Simulation summary

La2ZnSi3 (P-6m2, #187)
functional: r²SCAN
ρλ figure of merit along the worst transport axis: 81.9 ×10⁻¹⁶ Ω m²

Hf2Ni3Zn (P4mm, #99)
functional: r²SCAN
remark: metallic, and in good metals electrons carry most of the heat
B/G ratio: 2.76
longitudinal wave speed cL: 4.53 km/s
transverse sound velocity: 2.24 km/s
average sound speed v_avg: 2.52 km/s
Debye temperature (ΘD): 307 K
κ_min: 0.84 W/mK

BaHf(PO4)2 (P-3, #147)
functional: r2SCAN shifted to the HSE06 gap
photon energy hν at the 1 per micron onset of direct absorption: 6.99 eV
calculated offset of the absorption onset above the band gap: 0.06 eV
photon energy hν at the 10 per micron onset of direct absorption: 7.16 eV
optical absorption coefficient for vertical transitions at a wavelength of 589 nm: 0.00 per μm
theoretical maximum power conversion efficiency of a 0.5 μm thick solar cell from direct absorption: 0.0 %

ScMg4 (I4/m, #87)
functional: r²SCAN
ρλ figure of merit along the worst transport axis: 13.7 ×10⁻¹⁶ Ω m²
spin polarization of the current: -6 %

Nd2Co15Ga2 (R-3m, #166)
functional: r²SCAN
atomic volume: 13.2 Å³/atom

Tm2Co3Si5 (C2/c, #15)
functional: r²SCAN
electron occupation of the 5d subshell per thulium atom: 2.5
band center ε_5d − EF of occupied Tm states: -3.37 eV
electron occupation of the 3d subshell per cobalt atom: 8.0
band center ε_3d − EF of occupied Co states: -2.14 eV
electron occupation of the 3p subshell per silicon atom: 2.8
band center ε_3p − EF of occupied Si states: -4.17 eV

K(HF)2(AsF6) (C2/m, #12)
functional: r²SCAN
electron occupation of the 3p subshell per potassium atom: 6.0
K 3p-band center vs. VBM (occupied states): -8.86 eV
electron occupation of the 4s subshell per arsenic atom: 0.6
As 4s-band center vs. VBM (occupied states): -8.24 eV
electron occupation of the 4p subshell per arsenic atom: 0.9
As 4p-band center vs. VBM (occupied states): -4.44 eV

Sc3VO6 (R-3, #148)
functional: r2SCAN+U
V–O nearest-neighbor distance: 2.00 Å
Sc–O nearest-neighbor distance: 2.05 Å